Simulation summary

Compound & Space group & Case & Functional & Remark & Result \\
\hline
LiBaGe$_{2}$ & Pnma, no. 62 & r²SCAN meta-GGA geometry, axes labelled c, a, b from longest to shortest & r²SCAN + spin-orbit coupling + Boltzmann transport with a constant mean free path & the same calculation in r2SCAN missed its lab check; the mean Hall coefficient's sign depends on the scattering that is assumed; so anisotropic that a polycrystal's value can lie far from the mean & ordinary Hall effect (OHE) coefficient in a weak a-axis magnetic field at 295 K (negative for electrons) -5.20 ×10⁻¹⁰ m³/C; ordinary Hall coefficient for B ∥ b and ω$_{cτ}$ ≪ 1 at 295 K (R$_{H}$ < 0 for electrons) -8.66 ×10⁻¹⁰ m³/C; initial slope dρ_H/dB of the ordinary Hall resistivity at 295 K for B ∥ c (negative if electron-like) -0.225 ×10⁻¹⁰ m³/C; ordinary Hall coefficient R$_{0}$ in the weak-field limit at 295 K, averaged over directions (negative for electron-like carriers) -4.70 ×10⁻¹⁰ m³/C \\
Hf$_{2}$Pd & I4/mmm, no. 139 & relaxed using the r2SCAN functional & PBEsol + Boltzmann transport with a constant mean free path & the same calculation in r2SCAN missed its lab check & ordinary Hall effect (OHE) coefficient in a weak a-axis magnetic field at 295 K (negative for electrons) 2.31 ×10⁻¹⁰ m³/C; initial slope dρ_H/dB of the ordinary Hall resistivity at 295 K for B ∥ c (negative if electron-like) -0.722 ×10⁻¹⁰ m³/C; ordinary Hall coefficient R$_{0}$ in the weak-field limit at 295 K, averaged over directions (negative for electron-like carriers) 1.30 ×10⁻¹⁰ m³/C \\
La2AuP2O & C2/m & r2SCAN structure, axes b < c < a & PBEsol + Boltzmann transport with a constant mean free path & the same calculation in r2SCAN missed its lab check; its Fermi surface is small, so slight doping could change this greatly; it has a gap, or nearly one, in some functional, so may be no metal; a component's sign depends on the scattering that is assumed; so anisotropic that a polycrystal's value can lie far from the mean & ordinary Hall coefficient R$_{0}$ in the weak-field limit at 295 K, averaged over directions (negative for electron-like carriers) -106 ×10⁻¹⁰ m³/C \\
LaRu$_{2}$As$_{2}$ & I4/mmm, no. 139 & relaxed using the r2SCAN functional & PBEsol + Boltzmann transport with a constant relaxation time & the same calculation in r2SCAN missed its lab check on Hall coefficients for a constant mean free path; so anisotropic that a polycrystal's value can lie far from the mean & ordinary Hall effect (OHE) coefficient in a weak a-axis magnetic field at 295 K (negative for electrons) 2.10 ×10⁻¹⁰ m³/C; initial slope dρ_H/dB of the ordinary Hall resistivity at 295 K for B ∥ c (negative if electron-like) -4.84 ×10⁻¹⁰ m³/C; ordinary Hall coefficient R$_{0}$ in the weak-field limit at 295 K, averaged over directions (negative for electron-like carriers) -0.217 ×10⁻¹⁰ m³/C \\
Hg$_{2}$Cd & I4/mmm, no. 139 & relaxed using the r2SCAN functional & LAK + Boltzmann transport with a constant relaxation time & the same calculation in r2SCAN missed its lab check on Hall coefficients for a constant mean free path; the lattice has imaginary phonons at 295 K in one or more functionals; the mean Hall coefficient's sign depends on the scattering that is assumed & ordinary Hall effect (OHE) coefficient in a weak a-axis magnetic field at 295 K (negative for electrons) -0.655 ×10⁻¹⁰ m³/C; initial slope dρ_H/dB of the ordinary Hall resistivity at 295 K for B ∥ c (negative if electron-like) 0.024 ×10⁻¹⁰ m³/C; ordinary Hall coefficient R$_{0}$ in the weak-field limit at 295 K, averaged over directions (negative for electron-like carriers) -0.428 ×10⁻¹⁰ m³/C \\
YNiGe$_{2}$ & Cmcm, no. 63 & r²SCAN geometry, a < c < b setting & HSE06 + Boltzmann transport with a constant mean free path & the same calculation in r2SCAN missed its lab check; a component's sign depends on the scattering that is assumed & ordinary Hall effect (OHE) coefficient in a weak a-axis magnetic field at 295 K (negative for electrons) 5.91 ×10⁻¹⁰ m³/C; ordinary Hall coefficient for B ∥ b and ω$_{cτ}$ ≪ 1 at 295 K (R$_{H}$ < 0 for electrons) 1.13 ×10⁻¹⁰ m³/C; initial slope dρ_H/dB of the ordinary Hall resistivity at 295 K for B ∥ c (negative if electron-like) 0.320 ×10⁻¹⁰ m³/C; ordinary Hall coefficient R$_{0}$ in the weak-field limit at 295 K, averaged over directions (negative for electron-like carriers) 2.45 ×10⁻¹⁰ m³/C \\
SrPd$_{5}$ & P6/mmm, no. 191 & relaxed using the r2SCAN functional & r²SCAN + spin-orbit coupling + Boltzmann transport with a constant mean free path & the same calculation in r2SCAN missed its lab check; the mean Hall coefficient's sign depends on the scattering that is assumed & ordinary Hall effect (OHE) coefficient in a weak a-axis magnetic field at 295 K (negative for electrons) 0.293 ×10⁻¹⁰ m³/C; initial slope dρ_H/dB of the ordinary Hall resistivity at 295 K for B ∥ c (negative if electron-like) 2.28 ×10⁻¹⁰ m³/C; ordinary Hall coefficient R$_{0}$ in the weak-field limit at 295 K, averaged over directions (negative for electron-like carriers) 0.956 ×10⁻¹⁰ m³/C \\
RhSn$_{2}$ & Cmce, no. 64 & r2SCAN-optimized geometry with lattice parameters b < c < a & r²SCAN + spin-orbit coupling + Boltzmann transport with a constant relaxation time & the same calculation in r2SCAN missed its lab check on Hall coefficients for a constant mean free path; so anisotropic that a polycrystal's value can lie far from the mean & ordinary Hall effect (OHE) coefficient in a weak a-axis magnetic field at 295 K (negative for electrons) -3.10 ×10⁻¹⁰ m³/C; ordinary Hall coefficient for B ∥ b and ω$_{cτ}$ ≪ 1 at 295 K (R$_{H}$ < 0 for electrons) 6.90 ×10⁻¹⁰ m³/C; initial slope dρ_H/dB of the ordinary Hall resistivity at 295 K for B ∥ c (negative if electron-like) 5.04 ×10⁻¹⁰ m³/C; ordinary Hall coefficient R$_{0}$ in the weak-field limit at 295 K, averaged over directions (negative for electron-like carriers) 2.95 ×10⁻¹⁰ m³/C \\